Simulation summary

ZrV2O5 (space group Cc); r2SCAN+U; density ρ: 5.22 g/cc; ΔE vs. competing phases: 28 meV/atom
Nb6C (space group P4/mmm); r2SCAN meta-GGA; density ρ: 8.25 g/cc; ΔE vs. competing phases: 84 meV/atom; cohesive energy per atom: 6.77 eV/atom; electronic density of states at the Fermi level N(EF): 0.78 per eV per atom
B14O3ScY9 (space group P3m1); r2SCAN meta-GGA; density ρ: 5.23 g/cc; ΔE vs. competing phases: 39 meV/atom; cohesive energy per atom: 6.25 eV/atom; electronic density of states at the Fermi level N(EF): 0.32 per eV per atom
HgNaSb (space group F-43m); r2SCAN+rVV10; density ρ: 7.24 g/cc; ΔE vs. competing phases: 24 meV/atom; cohesive energy per atom: 1.87 eV/atom; electronic density of states at the Fermi level N(EF): 0.05 per eV per atom
SnTa3 (space group Pm-3n); r2SCAN meta-GGA; density ρ: 14.82 g/cc; ΔE vs. competing phases: 0 meV/atom; cohesive energy per atom: 6.87 eV/atom; electronic density of states at the Fermi level N(EF): 1.21 per eV per atom
Nb2Mn3Ga (space group P63/mmc); r2SCAN meta-GGA; density ρ: 7.90 g/cc; ΔE vs. competing phases: 12 meV/atom; cohesive energy per atom: 4.42 eV/atom; electronic density of states at the Fermi level N(EF): 0.57 per eV per atom
GdBrF (space group P63mc); r2SCAN+rVV10; density ρ: 6.54 g/cc; ΔE vs. competing phases: 212 meV/atom; cohesive energy per atom: 4.98 eV/atom
AlLiPt2 (space group P2_1); r2SCAN meta-GGA; density ρ: 12.63 g/cc; ΔE vs. competing phases: 174 meV/atom; cohesive energy per atom: 4.97 eV/atom; electronic density of states at the Fermi level N(EF): 0.36 per eV per atom